| Formula | Case | Method | Result |
|---|---|---|---|
| gaseous Mo(SiCl2I)I3 | - | ωB97X-D3(BJ) | electric dipole moment 1.51 D |
| gaseous Cu4(C6H6F9O3P)4(O2CCF3)4 (C6H6F9O3P has SMILES FC(F)(F)COP(OCC(F)(F)F)OCC(F)(F)F) | from the C2/c structure with 2 formula units per primitive unit cell, ordered representation of a disordered crystal | rev-vdW-DF2 | electric dipole moment 2.00 D; average Cu–O bond length 2.098 angstrom; average Cu–P bond length 2.117 angstrom |
| gaseous InC6H13O3, the monomer of In2(C4H7O3)2(Me)4 (C4H7O3 has SMILES COC(=O)C(C)[O-]) | from the crystal with space group P1, 1 formula unit per primitive cell | rev-vdW-DF2 | electric dipole moment 3.46 D; lowest ω_harm 22 cm^-1 |
| gaseous Sn(CH3C(O)O)Cl | - | ωB97X-D3(BJ) | electric dipole moment 2.94 D |
| gaseous Zr(C11H23N2)(C5Me5)Cl2 (C11H23N2 has SMILES CCN=C([N-]C(C)(C)C)C(C)(C)C) | from the P21/c structure with 8 formula units per primitive unit cell, ordered representation of a disordered crystal | rev-vdW-DF2 | electric dipole moment 4.73 D; average Zr–Cl bond length 2.428 angstrom; average Zr–N bond length 2.256 angstrom; average Zr–C bond length 2.557 angstrom |
| gaseous Ta(CH3)3(OH)2 | - | ωB97X-D3(BJ) | electric dipole moment 1.07 D |
| gaseous Y(NMe2)3 | name: tris(dimethylamido)yttrium | ωB97M-V without VV10//ωB97X-D3(BJ) | electric dipole moment 0.66 D |
| gaseous Ta(SiHBrCl)Br4 | - | ωB97X-D3(BJ) | electric dipole moment 0.81 D |